InGaZnO$_4$ (amorphous, quench rate = 270 K/ps), Zn atom (bonded to 4 O at 1.94 to 2.00 Å), pristine structure from quench run 4; r2SCAN with semicore states (remark: such values missed their lab check; a learned potential made the glass); nuclear quadrupole coupling constant C_Q of ⁶⁷Zn -12.5 MHz
amorphous In-Zn-O with In:Zn = 1:3, Zn atom (bonded to 5 O; 2.87 Å from the defect) at interstitial H (charge +1; as a hydroxyl; nearest metals Zn at 2.2 Å, Zn at 2.3 Å, In at 2.7 Å, In at 2.8 Å and Zn at 2.9 Å); DFT (r2SCAN) (remark: such values missed their lab check; a learned potential made the glass); nuclear quadrupole coupling constant C_Q of ⁶⁷Zn 18.1 MHz; asymmetry parameter η of the electric field gradient tensor 0.83